Computed values

compound; system; functional; remark; min(a_pc, b_pc, c_pc) [Å]; intermediate edge length of the pseudocubic cell [Å]; longest pseudocubic lattice parameter [Å]
Al/Ta co-substituted ZrO₂ (monoclinic, P21/c) with cation fractions of 6.25% and 6.25%, respectively; fully relaxed Zr₂₈Al₂Ta₂O₆₄ supercell, one special quasi-random structure; r2SCAN meta-GGA; not checked against measurements; 5.123; 5.157; 5.338
HfO₂ with the monoclinic P21/c structure, N incorporated on 6.25% of anion sites, O-site vacancies (3.12%) providing charge compensation; unstrained Hf₃₂O₅₈N₄ supercell; HSE06 hybrid DFT; not checked against measurements; 5.142; 5.174; 5.305